We ran SevenNet-0 (machine-learned potential) on a neutral Ga vacancy in Ga2AlN3 in Imm2 (30-atom cell, from the pure elements) and found that its ΔE_f is 7.6 eV.

When Ag_Al⁰ (next to 4 Ag and 8 Al) in AgAl₃ in Cmmm, orthorhombic (supercell of 32 atoms, under silver-rich conditions) is calculated with revPBE+D3(BJ) (remark: doubtful: it includes the strain energy of another functional's geometry), the ΔE_f is -0.1 eV.

We ran GGA-PBEsol on a neutral Ti vacancy (next to 15 Re and 1 Ti) in Re24Ti5 in I-43m (29-atom cell, Re-rich) and found that its ΔE_f is 2.6 eV.

We ran GGA-PBEsol on V_Cu⁰ in PtCuSn₂ in P-6m2, hexagonal (32-atom supercell, elemental reference states) and found that its ΔE_f is 0.6 eV.